Simulation summary

| formula | space group | case | functional | remark | calculated band gap [eV] |
|---|---|---|---|---|---|
| tetragonal Na2RbKS2 | P4mm | - | r2SCAN meta-GGA | - | 3.02 |
| tetragonal Ag2Ti | P4/nmm | - | r2SCAN+rVV10 | - | 0.00 |
| orthorhombic ordered Ba0.5Sr0.5O2 | Cmmm | +0.5% isotropic strain within the (100) plane | HSE06 hybrid DFT | - | 4.23 |
| Cu3Sc3SiSe8 | P-4 | -1.2% biaxial strain in the (001) plane | r2SCANh | - | 2.11 |
| tetragonal AuNiTi2 | P4mm | -2.4% isotropic strain within the (100) plane | r2SCAN meta-GGA | - | 0.00 |
| rhombohedral Cd3MgS2Se2 | R3m | - | HSE06 hybrid DFT | - | 1.90 |
| In3P2Sb | P3m1 | - | B3PW91 | doubtful: the run may have ended in a false, metastable or unconverged electronic or spin state | 0.26 |
| cubic Ni3CoSi8 | Pm-3m | - | HSE06 hybrid DFT | - | 0.00 |